Simulation summary

SrMgBiI in R-3m, sheet, 1 layer | HSE06+D3 | ⟨dNN⟩: 3.103 angstrom | out-of-plane distance between the outermost atoms: 11.56 angstrom | cell parameter a: 4.779 angstrom